{"compound": "CNCl", "space_group": "Pmmn, no. 59", "method": "revPBE+D3", "density [g/cc]": 1.65}
{"compound": "CrIr3ZnGa", "space_group": "P4/nmm", "method": "DFT (r2SCAN)", "shear modulus of elasticity [GPa]": 100, "Young's modulus of elasticity [GPa]": 264}
{"compound": "rock salt VC", "space_group": "Fm-3m, no. 225", "method": "DFT (r2SCAN)", "density [g/cc]": 5.87, "atomisation energy per atom [eV per atom]": 6.68, "density of states at the Fermi energy [per eV per atom]": 0.537, "measured": "density = 5.77 g/cm³ (specific gravity), cohesive energy = 6.93 eV per atom (NaCl type)"}
{"compound": "CrSbO3", "space_group": "Pnma", "method": "DFT (r2SCAN)", "volume [A^3/atom]": 11}